Computed values

Ta migration by the vacancy mechanism in HfO2 (polar orthorhombic, on Hf's site, paired with a vacancy of Hf, charge -3) was studied in RPA+ on r2SCAN's orbitals (remark: this method missed its lab check), where its migration barrier along [0 0 1] equals 2.88 eV. Within r2SCAN+rVV10 with HSE06 band edges, Se vacancy in K4GeSe4 (space group P-43n) (site 24i at 0.1 0.35 0.61, in the growth that favours it most) (remark: further charges may be stable) is found to have a formation energy with the Fermi level at midgap of 0.93 eV. Within r²SCAN, Hf5NbC6 (space group C2/m) is found to have a calculated band gap of 0.00 eV. Within r²SCAN, a (100) slab of SnCaSr (space group Pnma, no. 62) (Sr termination above Ca) is found to have a displacement of surface strontium atoms away from the middle of the slab of -0.33 Å. Se_i in ThCuTlSe3 (space group Cmcm, no. 63) was studied in r2SCAN+rVV10 with HSE06 band edges (remark: further charges may be stable), where its ZPL energy for hole capture by the -2 charge state equals 1.58 eV, its relaxation energy for hole capture in charge state -2 equals 0.70 eV, its peak emission energy E_em for hole capture at charge -2 (if radiative) equals 0.89 eV and its emission FWHM at 300 K for hole capture in charge state -2 equals 0.45 eV. Within r2SCAN with HSE06 band edges, v_Na in natrotantite (Ta4Na2O11) (optimal growth conditions for forming the defect) (remark: further charges may be stable) is found to have an energy of formation for net charge +1 with the electron chemical potential at the VBM of 1.49 eV and an energy of formation for net charge -1 with the electron chemical potential at the VBM of 2.82 eV. Vacancy-mediated carbon diffusion on the oxygen sublattice in bixbyite In2O3 (q = 0) was studied in RPA+ on r2SCAN's orbitals (remark: r2SCAN's barrier changed by -0.36 eV from the smaller supercell to the larger, so it may not be converged in the cell's size; this method missed its lab check), where its E_m (at least along [1 1 1]) equals 2.00 eV. Within r²SCAN, the (010) surface of orthorhombic ZnGeN2 (space group Pna21) (ending in N over ZnGe) is found to have an occupied surface-state level above the bulk VBM of 0.15 eV and an isotropic surface stress f (tensile positive) of -0.6 N/m. A (110) slab of V3Ga2MgO8 (space group C2/m, no. 12) (Ga termination above 4 O, from the bulk band edges) was studied in HSE, where its electron affinity χ equals 3.82 eV. V_Li in Li4SeO5 (space group C2/c, no. 15) (Wyckoff site 8f, x = 0.11, y = 0.17, z = 0.44) was studied in r2SCAN with HSE06 band edges (remark: further charges may be stable), where its ε(0/-) − E_v equals 1.84 eV and its E_c − ε(0/-) equals 2.96 eV. A (110) slab of NbZr4C4 (space group I4/m, no. 87) (a half layer of Nb termination above ZrC) was studied in r²SCAN, where its displacement of surface niobium atoms away from the middle of the slab equals -0.28 Å. A self-trapped hole (STH) in Mg6SeS5 (space group C2/m, no. 12) was studied in r²SCAN (remark: no self-trapped carrier was found), where its polaron stabilization energy equals 0.00 eV. A (20-1) slab of Sb2Te5 (space group C2/m, no. 12) (Te termination above Te and Sb) was studied in r2SCAN+rVV10, where its displacement of surface tellurium atoms away from the middle of the slab equals -0.03 Å. Within r2SCAN+rVV10, a small electron polaron in SrTeSe2 (space group Pm, no. 6) (remark: no self-trapped carrier was found) is found to have a polaron stabilization energy of 0.00 eV. Neutral v_C in Nd2BC (space group C2/m, no. 12) (C-rich chemical potentials) was studied in r2SCAN+rVV10, where its unrelaxed formation energy E_f equals 1.77 eV. Sb on Ge's site in CaGeO3 perovskite (space group Pnma) was studied in r2SCAN with HSE06 band edges, where its ε(+/0) − E_v equals 3.86 eV and its E_c − ε(+/0) equals 0.02 eV.